Computed values

Calculations on Mg2In5 (C2/c) with r2SCAN yield a bulk modulus of 43 GPa. Calculations on Ag2MgGaF7 weberite with r2SCAN yield a bulk modulus of 83 GPa. With r²SCAN+rVV10, we obtain for Pt5S4 (P2_1/c, #14) a bulk modulus of 173 GPa. With r²SCAN+rVV10, we obtain for Rh7TaSe36Cl24 (P1, #1) a bulk modulus of 16 GPa. Calculations on V6O13 (Cm) with r²SCAN+U yield a bulk modulus of 171 GPa. Calculations on HfZr4N5 (R-3m) with r2SCAN yield a bulk modulus of 258 GPa. Calculations on KCuTe (P6_3/mmc, #194) with r2SCAN yield a bulk modulus of 33 GPa. With r2SCAN, we obtain for NbFeGe (P-62m, #189) a bulk modulus of 173 GPa. With r2SCAN, we obtain for Be31CoO32 (Fmm2) a bulk modulus of 209 GPa. With r2SCAN, we obtain for VCr2AlB4 (Pmmm, #47) (spin polarisation off) a bulk modulus of 261 GPa. Calculations on Ca5Nb4O15 (P-3c1, #165) with r2SCAN yield a bulk modulus of 149 GPa. With PBEsol, we obtain for Zr3Ti2Si3 (P6_3/mcm, #193) a bulk modulus of 144 GPa. Calculations on W3Mn20C6 (R-3m) with r2SCAN yield a bulk modulus of 144 GPa. Calculations on A15 V3Ge (Pm-3n, #223) with r²SCAN+rVV10 yield a bulk modulus of 201 GPa. In the lab, it shows a bulk modulus of 176.7 GPa (A15, 4 K, adiabatic). With r²SCAN+rVV10, we obtain for disodium tungstate (Fd-3m, #227) a bulk modulus of 65 GPa. Calculations on GaCrO3 (R-3, #148) with r²SCAN+U yield a bulk modulus of 234 GPa. Calculations on Hf3TaN (Pm-3m, #221) with r2SCAN yield a bulk modulus of 176 GPa. Calculations on Nb4CuSi (P4/mcc, #124) with r2SCAN yield a bulk modulus of 193 GPa. Calculations on HgPt2S3 (P-3m1, #164) with r²SCAN+rVV10 yield a bulk modulus of 79 GPa. Calculations on Y2P4O13 (C222_1, #20) with r²SCAN+rVV10 yield a bulk modulus of 78 GPa. With r2SCAN, we obtain for LaAu4In2 (I4/mmm, #139) a bulk modulus of 103 GPa. With r2SCAN, we obtain for Mn3Co4Ge (Im-3m, #229) a bulk modulus of 208 GPa. With r2SCAN, we obtain for murdochite-type Ni6MnO8 (Fm-3m) a bulk modulus of 187 GPa. With r2SCAN, we obtain for Ti8C3N (P6_3mc, #186) a bulk modulus of 164 GPa. With r²SCAN+rVV10, we obtain for CsSn4S8 (R-3m, #166) a bulk modulus of 23 GPa. Calculations on Ti4C3 (C2/m, #12) with r²SCAN+rVV10 yield a bulk modulus of 206 GPa. With r2SCAN, we obtain for α-silver metavanadate (C2/c, #15) a bulk modulus of 41 GPa. With r2SCAN, we obtain for Ca2Mn2As2O (C2/m, #12) a bulk modulus of 63 GPa. With r2SCAN, we obtain for MnZr7O16 (P1, #1) a bulk modulus of 214 GPa. With r2SCAN, we obtain for Ti3Mn2Rh (P-3m1, #164) a bulk modulus of 160 GPa. Calculations on Na3GdI3Br3 (R3, #146) with r²SCAN+rVV10 yield a bulk modulus of 19 GPa. Calculations on MgZnS2 (I-42d, #122) with r²SCAN+rVV10 yield a bulk modulus of 70 GPa.